Formula  Symmetry  System  Functional  Result
Ga3AlP4  P-43m  Rh on Al's site, an ordered alloy  DD-RSH-CAM  d_NN(Rh–P) at q = +2 2.25 angstrom; displacement of Rh from the lattice site in charge state +2 0.02 angstrom; d_NN(Rh–P) at q = +1 2.27 angstrom; displacement of Rh from the lattice site in charge state +1 0.10 angstrom; d_NN(Rh–P) at q = -1 2.34 angstrom; displacement of Rh from the lattice site in charge state -1 0.00 angstrom
zincblende boron phosphide  F-43m, no. 216  Rh_B defect  r²SCAN  d_NN(Rh–P) at q = -1 2.16 angstrom; displacement of Rh from the lattice site in charge state -1 0.29 angstrom